Simulation summary

CsBiSeS (space group R3m) by r2SCAN shifted to the HSE06 gap+SOC → ordinary index n_o at 589 nm (E ⊥ c) 4.01, refractive index along the c axis at 589 nm 3.28
orthorhombic Li2SiSeS2 (space group Cmc2_1) by r2SCAN shifted to the HSE06 gap → n (E ∥ a, λ = 589 nm) 2.15, n_b(589 nm) 2.16, refractive index along the c axis at 589 nm 2.24
tetragonal PuP2S6 (space group P4_2/m) by r2SCAN+rVV10 shifted to the HSE06 gap → ordinary index n_o at 589 nm (E ⊥ c) 2.09, refractive index along the c axis at 589 nm 2.77
triclinic C10H28N32O8 (space group P-1) by r2SCAN+rVV10 shifted to the HSE06 gap → n (λ = 589 nm, E at 53° to b) 1.49, refractive index n at 33° from [100] (λ = 589 nm) 1.95, principal refractive index at 589 nm (axis inclined 31° to c) 2.00
Na4B2O5 (space group C2/c) by r2SCAN shifted to the HSE06 gap → refractive index at 589 nm nearly normal to the ab plane 1.52, n_b(589 nm) 1.54, refractive index n at 4° from [100] (λ = 589 nm) 1.56
monoclinic RbIn(SO4)2 (space group C2/m) by r2SCAN shifted to the HSE06 gap → refractive index n at 18° from [100] (λ = 589 nm) 1.57, n_b(589 nm) 1.58, principal refractive index at 589 nm (axis inclined 12° to c) 1.60
KW3Cl9 (space group P-31m) by r2SCAN+U shifted to the HSE06 gap → ordinary index n_o at 589 nm (E ⊥ c) 2.38, refractive index along the c axis at 589 nm 2.37
tetragonal ZrPoO (space group P4/nmm) by r2SCAN+rVV10 shifted to the HSE06 gap → ordinary index n_o at 589 nm (E ⊥ c) 4.10, refractive index along the c axis at 589 nm 3.54